First-principles data

| compound | symmetry | method | reflectivity at 58.4 nm (TDDFT) [%] | reflectivity at 30.4 nm (TDDFT) [%] | TD-DFT optical penetration depth δp at λ = 58.4 nm [nm] | TD-DFT optical penetration depth δp at λ = 30.4 nm [nm] |
|---|---|---|---|---|---|---|
| VOs | Pm-3m | DFT (LDA) | 28.2 | 0.63 | 4.9 | 16.4 |